Simulation summary

[DFT-LDA] ordered W₀.₅Mo₀.₅O₃ in P4cc, under biaxial strain of -2.25% in the (001) plane, other dimensions fixed (remark: doubtful): electron band mass = 0.24 mₑ
[r2SCAN+D3(BJ)] ordered InSe₀.₇₅S₀.₂₅ in R3m, under biaxial strain of -2.4% in the (0001) plane, other dimensions fixed: electron band mass = 0.12 mₑ
[r2SCAN+D3(BJ)] GaAlBN3 in Cm, at 4 GPa: electron band mass = 0.61 mₑ
[vdW-DF-cx] TaY₃O₇ in Cmmm (remark: doubtful): electron band mass = 0.86 mₑ
[vdW-DF-C09] cubic sodium tantalate, strained +4.5% in shear between [110] and [001]: electron band mass = 0.42 mₑ
[DFT (PBE)] NaCuO in I4/mmm, -4.5% biaxial strain in the (100) plane: electron band mass = 0.59 mₑ
[r2SCAN meta-GGA] SnMg₂SiN₄ in I-4: electron band mass = 0.28 mₑ
[DFT (PBE)] Al7P2As5 in R3m, +1% biaxial strain in the (0001) plane, other dimensions held (remark: doubtful): electron band mass = 0.34 mₑ
[GLLB-SC] Mg₄GeSiO₈ in P3m1, uniaxial strain ∥ [0001]: +1.6% (remark: doubtful: the differences between the cells may be largely numerical noise or rounding): electron band mass = 0.51 mₑ
[mBJ] CSiO₄ in I4₁md, uniaxial strain ∥ [110]: +1.2%: electron band mass = 0.49 mₑ
[DFT (PBEsol)] Ta₃N₅ (tantalum(V) nitride) in Imm2, -3% biaxial strain parallel to (001): electron band mass = 0.99 mₑ
[DFT (PBE)] InYN₂ in C2/m, C2/m configuration: electron band mass = 0.10 mₑ
[MS2] ordered Cd₀.₅Zn₀.₅Te in P-4m2: electron band mass = 0.09 mₑ
[r2SCAN meta-GGA] LaTaO₄ (lanthanum tantalate) in P-4m2, keeping the LuTaO₄ lattice: electron band mass = 0.76 mₑ
[MS2] ordered AlP₀.₈₇₅As₀.₁₂₅ in Cm: electron band mass = 0.32 mₑ
[DFT (PBEsol)] LuTaO₄ (lutetium tantalate) in P-4m2 (remark: doubtful): electron band mass = 0.65 mₑ